Calculated properties

With HSE06 on r2SCAN geometries, we obtain for an O atom (bonded to 2 In, 1 Ga and 1 Zn; 3.93 Å from the defect) at an O vacancy holding one H (charge -1; as H on metal; the missing O was bonded to 2 In and 1 Zn; nearest metals Zn at 1.7 Å, In at 1.7 Å, In at 2.3 Å, Zn at 3.2 Å and In at 3.3 Å) in a-InGaZnO4 (low density, 5.53 g/cc) (remark: such values missed their lab check; a learned potential made the glass; metals trap two of the electrons, and in HSE06 such forms are almost never as stable as charge +1) a NQCC C_Q for ¹⁷O of 1.48 MHz.